SrAuGa₂Sn (Imm2)
functional: r2SCAN
heat of formation: -0.55 eV per atom